First-principles data

Task: estimate the HSE06 result for AgSbSe [Pnma, no. 62] (uniaxial strain ε = +1.6% along [001]).
Answer: V/N 29.8 Å³ per atom

Task: estimate the PET-OMat-S (machine-learned potential) result for BeMnS2 [I-42d, no. 122] (pressure: 1.5 GPa).
Answer: V/N 17.5 Å³ per atom